Simulation summary

When Ag3Au2 in #10 is calculated with MS-PBEl, the calculated band gap is 0.00 eV.
We ran LDA on SnTi2 in #194 ((10-10) in-plane biaxial strain of -1.2%) and found that its calculated band gap is 0.00 eV.
When cinnabar-type HgSe in P3221 is calculated with TASK, the calculated band gap is 1.47 eV. When HgSe (F-43m) is measured, the band gap is 0.0 eV (zero-gap material).
We ran MGGAC on coesite (SiO2) (under uniaxial strain of -0.8% in the [001] direction) (remark: doubtful: a label or description may not fit the structure that was computed) and found that its calculated band gap is 7.02 eV. As measured, unstrained SiO2 (amorphous, fused silica) has a band gap of 9.0 eV (298 K).
When C5RuSe5 in C2/c is calculated with HSE06, the calculated band gap is 1.75 eV.
When Nb3TiSi2Sn2 in #187 is calculated with AM05, the calculated band gap is 0.00 eV.
When Sr6TeS4Se in #12 is calculated with r2SCAN, the calculated band gap is 2.51 eV.
When Cu2SO3 in #14 is calculated with PBEsol, the calculated band gap is 1.64 eV.
When SnPd2La2 in #127 is calculated with PBEsol+SOC, the calculated band gap is 0.00 eV.
We ran revPBE0 on alpha-Zn3P2 ((001) in-plane biaxial strain of -2%) and found that its calculated band gap is 1.79 eV. Experiment gives unstrained Zn3P2 (P42/nmc) a band gap of 1.5 eV (300 K, direct).
When half-Heusler PtTiGe (under uniaxial strain of +1.5% in the [110] direction) is calculated with DD-RSH-CAM, the calculated band gap is 1.34 eV.
When CaB2F8 in P-3m1 (+1.6% biaxial strain in the (0001) plane, other dimensions held) is calculated with r²SCAN0, the calculated band gap is 11.34 eV.
We ran B1WC on C6H4N2O in #14 (at 0.5 GPa) and found that its calculated band gap is 3.56 eV.
We ran r2SCAN on ZrCoGe in Pnma (+2% uniaxial strain along [010]) and found that its calculated band gap is 0.00 eV.
When Ni3MnFe in #44 is calculated with HSE06, the calculated band gap is 0.00 eV.
We ran CAM-B3LYP on C10H10F6IN2P in #12 ((100) in-plane biaxial strain of -1%) and found that its calculated band gap is 7.79 eV.
When NaBa2O6At in Fm-3m (-2.4% uniaxial strain along [001]) is calculated with DSH, the calculated band gap is 4.48 eV.
When InSbSSe2 in #156 is calculated with HSE12s, the calculated band gap is 0.84 eV.
When Li4NCl in #166 ((10-10) in-plane biaxial strain of +3%) is calculated with PBE0@PBE, the calculated band gap is 3.55 eV.
We ran LDA on PtTiS4 in #164 (same cell size and shape as SnPtS4) and found that its calculated band gap is 0.29 eV.
We ran optPBE-vdW on Ag3PO4 in #215 and found that its calculated band gap is 0.00 eV.
When TlFe2Te3 in #63 (up-up-down-down antiferromagnetic order) is calculated with MS0, the calculated band gap is 0.00 eV.
When Ni2TiSi6 in #71 is calculated with r2SCAN, the calculated band gap is 0.00 eV.
We ran HISS on Ni2PdCu3Fe6 in #123 and found that its calculated band gap is 0.00 eV.